Computed values

ωB97M-V with measured sublimation enthalpies gives the reaction RhCp(CO)2(g) + 12 H2O(g) → Rh(s) + 7 CO2(g) + 29/2 H2(g) (remark: this method missed its lab check) a ΔH_298K for the reaction of 3.04 eV.
B3LYP-D4/C-PCM gives the aqueous cleavage of the Si-N bond of Si(NH2)2(OH)-NHSiH3 (a cluster model of silicon nitride) by water (helped by NH4⁺) (3 further explicit waters, etchant at 1 mol/L, associative path) (remark: this method missed its lab check; ωB97M-V's Si-N barriers are far below those from measured etch rates) a Gibbs free energy increase at 25 °C between the two points that define the ωB97M-V barrier of 48.9 kJ/mol.